At the r2SCAN with hybrid band edges level, amorphous Al0.6Ga0.4O0.91N0.39 on GaN (remark: a learned potential made the glass; this method failed a lab check: barrier for electrons) shows a conduction band offset (insulator minus the semiconductor) of 1.191 eV.

At the r2SCAN with HSE06 band edges level, InAs(110) contacted by Pb (remark: this method failed a lab check: a barrier's change between two contacts on one III–V crystal; this method failed a lab check: a barrier's change between two nitrides or other such compounds on Si or Ge) shows an E_c − E_F at the interface of -0.20 eV and an E_F − E_v at the interface of 0.45 eV.

According to r2SCAN+rVV10, TiAl(101) on top of matlockite-type LaOBr(001) has an equilibrium interfacial distance d_0 of 2.58 Å.

According to r2SCAN+rVV10, a hexagonal HfB₂(101̄1)/cubic Ni₃Ge(110) stack has an interface separation energy of 4.80 J/m², a minimum interfacial distance of 2.00 Å and a junction contact potential of -0.08 eV.

According to r2SCAN+rVV10 with HSE06 band edges, cubic AgCl(100) with a hexagonal Pt₂Si₃(101̄0) overlayer (remark: this method failed a lab check: a barrier's change between two metals on one substrate) has an E_c − E_F at the interface of 1.59 eV and an E_F − E_v at the interface of 0.77 eV.

At the r2SCAN+rVV10 with HSE06 band edges level, the 1L-MoTe₂/Zn(101̄0) interface (remark: this method failed a lab check: a barrier's change between two contacts, against spectra) shows an E_c − E_F at the interface of 0.618 eV and an E_F − E_v at the interface of 0.758 eV.

According to DFT-r2SCAN, a film of largely disordered BaMg on HfO₂, interfacial oxygen 4.5 nm⁻² (remark: a learned potential made the glass) has a vacuum work function of the electrode cleaved from the insulator of 2.795 eV.

According to HSE06 + SOC, the CdS₁₋ₓTeₓ (x = 0.875)–Zn₀.₂₅Cd₀.₆₈₇₅Mg₀.₀₆₂₅Te heterointerface, strained to CdS₀.₁₂₅Te₀.₈₇₅ (001) has a conduction band offset (second layer relative to the first layer) of 0.313 eV, a valence band offset (first layer relative to the second layer) of -0.018 eV, a calculated energy gap of the first layer of 1.146 eV and a calculated energy gap of the second layer of 1.441 eV.